Calculated properties

- Mg2CdZnSe4 in I-42m: HSE06 hybrid DFT lattice constant a 5.953 Å, lattice constant c 11.80 Å, density 4.307 g/cm³, mean distance to the nearest neighbour 2.525 Å, shortest distance between two atoms 2.479 Å